Calculated properties

orthorhombic BaMg₂Ge₂ [Fmmm] by DFT-r2SCAN => density of electronic states g(E) within roughly 0.4 eV on either side of the Fermi level 0.263 states/eV per atom
tetragonal CoRhSi₄ [P4/mmm] by DFT (LDA) => density of electronic states g(E) within roughly 0.4 eV on either side of the Fermi level 0.281 states/eV per atom
monoclinic Ni₅PdB₆ [Cm] by MS0 => density of electronic states g(E) within roughly 0.4 eV on either side of the Fermi level 0.243 states/eV per atom
tetragonal NbVAu₂ [P4/mmm] by HISS => density of electronic states g(E) within roughly 0.4 eV on either side of the Fermi level 0.558 states/eV per atom, highest Γ-point phonon frequency of the simulation cell 225.2 cm⁻¹, mixing energy relative to NbAu and VAu in the P4/mmm structure -0.122 meV per atom
cubic Cu₂P [Fm-3m] by optB86b-vdW => density of electronic states g(E) within roughly 0.4 eV on either side of the Fermi level 0.404 states/eV per atom
tetragonal Sc₃RuPt₂ [P4/mmm] by DFT-HSE06 => density of electronic states g(E) within roughly 0.4 eV on either side of the Fermi level 0.282 states/eV per atom
V4S5Te3 [P3m1] by rVV10 => density of electronic states g(E) within roughly 0.4 eV on either side of the Fermi level 0.817 states/eV per atom, spin polarization ratio near the Fermi energy 45.11 %, largest atomic spin magnetic moment 1.131 μ_B
tetragonal Zr₃Sc₃Ru₂Pt₄ [I4/mmm] by DFT-PBEsol => density of electronic states g(E) within roughly 0.4 eV on either side of the Fermi level 0.637 states/eV per atom